Sr2AlBiO6 (I4/m) / r2SCAN / lowest optical-branch frequency at the BZ center (negative for an imaginary mode): -31.47 cm⁻¹ / ⟨ε∞⟩: 4.425 / directionally averaged long-wavelength refractive index: 2.103
CdZn5SSe5 (Cm), +1.2% shear strain between [001] and [010] / r2SCAN / lowest optical-branch frequency at the BZ center (negative for an imaginary mode): 39.49 cm⁻¹
PtNiGe2Si2 (R-3m) / SevenNet-0 (machine-learned potential) / lowest optical-branch frequency at the BZ center (negative for an imaginary mode): 44.14 cm⁻¹
Ba2Mn4PbGe3 (Amm2) / r2SCAN (remark: doubtful: it relaxed to a cell whose proportions differ from the given one's by over 8%) / lowest optical-branch frequency at the BZ center (negative for an imaginary mode): 55.73 cm⁻¹
BaGaAlSe4 (P4/nbm) / HSE06 / lowest optical-branch frequency at the BZ center (negative for an imaginary mode): 35.60 cm⁻¹
Rh2PdZn3 (P4/mmm) / PBEsol / lowest optical-branch frequency at the BZ center (negative for an imaginary mode): 108.1 cm⁻¹
spinel CdIn2O4 (Fd-3m), -0.5% [001] uniaxial strain / HSE06 / lowest optical-branch frequency at the BZ center (negative for an imaginary mode): 89.03 cm⁻¹
CaCu4In (F-43m), +0.75% [001] uniaxial strain / HSE03 / lowest optical-branch frequency at the BZ center (negative for an imaginary mode): 97.62 cm⁻¹
W2TiMoSi4 (Pm) / PBEsol / lowest optical-branch frequency at the BZ center (negative for an imaginary mode): 105.7 cm⁻¹ / electron-phonon coupling strength λ: 0.492 / electron mean free path at 300 K: 3.589 nm
Pt5Pb3 (Cmmm) / r2SCAN / lowest optical-branch frequency at the BZ center (negative for an imaginary mode): -41.33 cm⁻¹
YVO4 (I41/amd), +4.5% shear, axes [001] and [100] / HSE06 / lowest optical-branch frequency at the BZ center (negative for an imaginary mode): 104.4 cm⁻¹
K2TlAsCl6 (R3), (11-20)-plane biaxial strain: +1.6%, cell clamped out of plane / HSE06 / lowest optical-branch frequency at the BZ center (negative for an imaginary mode): 26.55 cm⁻¹
GaBr2I (P-1), under 4 GPa / BEEF-vdW / lowest optical-branch frequency at the BZ center (negative for an imaginary mode): 36.18 cm⁻¹
LaPt4Pd (P-6m2) / PET-MAD-S 1.6 (machine-learned potential) / lowest optical-branch frequency at the BZ center (negative for an imaginary mode): 49.32 cm⁻¹
ordered MgS0.5Te0.5 (P3m1), -1% [0001] uniaxial strain / PET-OMat-S (machine-learned potential) / lowest optical-branch frequency at the BZ center (negative for an imaginary mode): 30.44 cm⁻¹
2H β-GaSe, -0.75% [1-100] uniaxial strain / HSE06+D3 / lowest optical-branch frequency at the BZ center (negative for an imaginary mode): 11.14 cm⁻¹